Computed values

At the optB88-vdW//r²SCAN+rVV10 level, the reaction [C4H9S]* + Ta(NtBu)(NMe2)3 → NMe2* + [C4H9S]Ta(NtBu)(NMe2)2* (Ta(NtBu)(NMe2)3 = (tert-butylimido)tris(dimethylamido)tantalum) at a full inhibitor layer of butanethiol (bound by BuSH → C4H9S* + ½ H2; 6.1 per nm²), less one molecule per cell, on bare Cu(111) (1.48 nm² cell) (remark: not checked against measurements; a product has no bond to the surface, and might desorb; a surface atom is drawn up, over an unknown barrier) shows a ΔE_rxn (separated reactants → adsorbed products) of 1.05 eV and a reaction energy between isolated reactants and isolated products of 3.46 eV.